low-cristobalite SiO2(101) with 4.9 F per nm², etch step (*O)SiF3 + Cl(g) → *O• + SiClF3(g) (Cl• breaking the last Si-O back bond, from the Si side; once the site has reacted with 2 HF), in-plane supercell area: 1.63 nm2; RPBE//r2SCAN+rVV10 (remark: r2SCAN+rVV10 missed its lab check on barriers; semilocal DFT tends to lower or remove radicals' barriers); activation energy Ea, referenced to the adsorbed state 0.87 eV; activation energy of the reverse reaction, measured from the adsorbed products 0.43 eV; maximum energy climb along the path through desorption, from any state to a later one 1.13 eV
β-Si3N4(0001) slab with 6.0 NH2 and 6.0 NH surface sites per nm², reaction N-H* + SiH3(NsBu2) → N-SiH3* + HNsBu2 (first ligand exchange; NsBu2 = di-sec-butylamido), computational cell spanning 1.50 nm^2; RPBE//r2SCAN+rVV10 (remark: r2SCAN+rVV10 missed its lab check on barriers); forward barrier from the adsorbed state 1.44 eV; transition-state energy relative to the separated reactants 2.11 eV; reverse barrier height measured from the adsorbed product state 1.77 eV; largest energy rise from any state to any later state along the reaction coordinate, including product desorption 2.11 eV